compound	case	method	remark	result
clean Cu(111)	I atom (bonded to 3 Cu of the surface; one of 3 alike) of reacted SiI4 (split into ISi (on Cu) and 3 × I (on Cu)), surface coverage 1.14 nm⁻²	r2SCAN on r2SCAN+rVV10 geometries	other products may be lower	Bader charge of I (ground state) -0.30 e; Bader charge of I (with the core hole, counting its charge) 0.07 e; adsorbate's gain of Bader electrons with the core hole (which overstates the charge transfer) 0.76
clean Ru(0001)	I atom (bonded to H, and to Ru of the surface) of intact adsorbed HI, surface coverage 0.99 nm⁻²	r2SCAN on r2SCAN+rVV10 geometries	at best metastable, as a reacted form is lower	Bader charge of I (ground state) 0.16 e; Bader charge of I (with the core hole, counting its charge) 0.31 e; adsorbate's gain of Bader electrons with the core hole (which overstates the charge transfer) 0.81
silicon (100) surface in the 2×1 reconstruction with one chlorine atom bonded to each dimer atom	I atom (in H2ISi; bonded to Si) of reacted SiH2I2 (split into ClH2ISi (with Cl from the slab, with no bond to the surface) and I (on Si)), surface coverage 0.85 nm⁻²	r2SCAN on r2SCAN+rVV10 geometries	other products may be lower	Bader charge of I (ground state) -0.56 e; Bader charge of I (with the core hole, counting its charge) 0.14 e; adsorbate's gain of Bader electrons with the core hole (which overstates the charge transfer) 0.20
dried a-SiO2 with strained, exposed Si atoms and 1.4 free OH groups per nm²	I atom (bonded to Hf; one of 4 alike) of intact adsorbed HfI4, surface coverage 0.69 nm⁻²	r2SCAN on r2SCAN+rVV10 geometries	one small patch, and a learned potential made the glass; the surface is metastable, as it has a lower form; at best metastable, as a reacted form is lower	Bader charge of I (ground state) -0.47 e; Bader charge of I (with the core hole, counting its charge) 0.14 e; adsorbate's gain of Bader electrons with the core hole (which overstates the charge transfer) 0.09; range of the initial-state I 3d5/2 shifts over the like atoms (highest less lowest) 0.24 eV